Computed values

K2PbSSe [No. 2], antimony on the selenium site, 1 in every 6 substituted by GAM → net spin magnetisation per cell 1 μ_B, maximum local spin moment 0.210 μ_B